| crystal | symmetry | case | functional | remark | specific surface energy [J/m^2] |
|---|---|---|---|---|---|
| chalcopyrite ZnSiP$_{2}$(110) | - | d$_{slab}$ = 5.7 Å | GGA-PBE | - | 0.84 |
| Mg$_{3}$Sc(111) | Pm-3m | d$_{slab}$ = 5.2 Å | WC | doubtful: it includes the strain energy of another functional's geometry | 0.90 |
| B31 NiSi(001) | - | d$_{slab}$ = 8.3 Å | optB88-vdW | doubtful: it includes the strain energy of another functional's geometry | 2.02 |
| B1 YSb(001) | - | d$_{slab}$ = 9.2 Å | GGA-PBE | doubtful: it includes the strain energy of another functional's geometry | 0.55 |
| Ta2NbGe4Si2 | C222 | (001) surface, 6.7 Å film | PET-OMat-S (machine-learned potential) | - | 1.44 |
| PtSn4-type IrSn$_{4}$(001) | - | d$_{slab}$ = 6.3 Å | r²SCAN+SOC | doubtful: it includes the strain energy of another functional's geometry | 0.94 |
| PtAu2Cu9 | P-3m1 | (0001) surface, 6.4 Å film | PET-MAD-S 1.6 (machine-learned potential) | - | 1.38 |
| Ta$_{2}$O$_{5}$(010) | Pmmn | d$_{slab}$ = 19.5 Å | vdW-DF | doubtful: it includes the strain energy of another functional's geometry | 0.62 |